DFT results

We ran r²SCAN on Al4Zn2Cu3Pd3 [P-3m1] and found that its calculated band gap is 0.00 eV.